First-principles data

Within MACE-MPA-0 (machine-learned potential), Al4GeO8 (space group C2/m, #12) is found to have a formation energy of -2.86 eV per atom.
Within r²SCAN, Al3Ga5Si4O20 (space group P1, #1) is found to have a formation energy of -2.71 eV per atom.